[HSE] zircon-type ZrSiO4, H in an interstitial position paired with H in an interstitial position, spin-1/2 center with charge -1 and roughly C1 symmetry (remark: this charge is never the stable one): summed spin population Σρ(H) = 0.10 electrons, summed spin population Σρ(O) = 0.17 electrons, summed spin population Σρ(Si) = 0.02 electrons, summed spin population Σρ(Zr) = 0.71 electrons